{"formula": "TaNb4Zn", "sg": "P4/mmm", "xc": "DFT (r2SCAN)", "ratio of absorption cross-section to particle volume for a small sphere suspended in water at wavelengths of 400 to 700 nm [μm²/μm³]": 13, "ratio of absorption cross-section to particle volume for a small sphere suspended in water at wavelengths of 700 to 1350 nm [μm²/μm³]": 3.6}